Simulation summary

| Crystal | Space group | System | Method | Remark | Result |
|---|---|---|---|---|---|
| tetragonal Cd1 Cu2 Sn1 Te4 | I-42m | - | DFT (r2SCAN) | - | V/N 30 Å^3/atom |
| cubic Ho1 N4 Y3 | Pm-3m | - | DFT (r2SCAN) | - | formation energy -2.0 eV atom⁻¹ |
| brezinaite (Cr3S4) | - | - | DFT (r2SCAN) | - | bulk elastic modulus 76 GPa |
| Sc7Pd2Te2 | Imm2 | - | revTPSS | - | net magnetization 0.0 μ_B/atom |
| Ag2MgSiS4 | Pc | - | DD-r2SCANH with spin-orbit coupling | - | theoretical band-gap energy 3.8 eV |
| tetragonal Co1 K1 O2 | P4/nmm | - | DFT (r2SCAN) | - | theoretical band-gap energy 1.4 eV |
| rhombohedral Bi1 Sb1 Te3 | R3m | (11-20) face | r2SCAN+rVV10 | - | surface energy σ 0.5 J/m^2 |
| hexagonal Ni2 Sb1 Te1 | P-6m2 | - | r2SCAN+rVV10 | - | density ρ 8.69 g/cm3; decomposition energy ΔEd (compound minus competing phases) 35 meV/atom; cohesive energy 3.96 eV atom⁻¹; total density of states (TDOS) at EF 0.58 per eV per atom |
| tetragonal Co3 Fe8 O16 Zn1 | P-4m2 | temperature: 300 | Boltzmann equation in PET-OMat, on a structure that the potential relaxed and DFT didn't | without scattering by spins | orientationally averaged κph at T = 300 K from the BTE with MLIP force constants 19.36 W/m-K; κL along the highest-κL direction (BTE, MLIP, 300 K) 20.93 W/m-K; lattice thermal conductivity along the least conductive direction at 300 K (BTE, machine-learned potential) 18.58 W/m-K; highest-to-lowest directional ratio of lattice thermal conductivity κl at 300 K obtained by solving the BTE with a machine learning potential (MLP) 1.13; isotopically pure mean κL at 300 K (MLIP, BTE) 19.48 W/m-K; MLIP lattice thermal conductivity in the a direction at 300 K from the phonon BTE 18.58 W/m-K |
| La3MgO | Pm-3m | - | r2SCAN, for the best-conducting or the mean polarisation | above a zero of ε1 at 1.40 eV that is too damped to count | first plasmon energy Ep (best-conducting or mean polarisation) 5.52 eV |
| orthorhombic B1 Ni4 Si1 | Pnma | - | r2SCAN, from the optical spectrum | - | conduction-electron plasma energy 3.96 eV |
| tetragonal Cd3 Mg1 Se4 | I-42m | - | DFT (r2SCAN) | - | net magnetization 0.0 μ_B/atom |